First-principles data

## baddeleyite-type hafnium(IV) oxide, Mg-W pair (Mg_Hf–W_Hf), charge +1, spin 1/2, about C1 symmetry, nucleus: Hf with 7 O at 2.04 to 2.24 Å, 2.24 Å from the atom with the most spin
HSE06 results
remark: this charge is never the stable one
net spin on the atom (in its Voronoi cell): -0.011 electrons
net p spin on the atom (in its PAW sphere): -0.001 electrons
net d spin on the atom (in its PAW sphere): -0.011 electrons

## 4H-carborundum, C-F pair (C_Si–F_C), 4H polytype, charge 0, spin 1/2, on the hexagonal site of Si and the quasi-cubic site of C, about Cs symmetry, nucleus: Si with 4 C at 1.88 to 1.91 Å, 2.8 Å from the atom with the most spin, mean of 2 alike
PBEsol on HSE06 geometries results
net spin on the atom (in its Voronoi cell): 0.013 electrons